Calculated properties

SCAN+rVV10 predicts that AuCuIn2Sn4 (space group P3m1) has a density of states within about 0.4 eV of the Fermi level of 0.448 states/eV per atom.
DFT-r2SCAN gives Sr3ZnN (space group Pm-3m) a lattice constant a of 5.234 Å.